Crystal  Symmetry  Case  Functional  Mean density of states in a window of roughly ±0.2 eV centred on E_F [states/eV per atom]
rhombohedral Ag₆Au  R-3m, rhombohedral  pressure: 2.5 GPa  PBEsol  0.271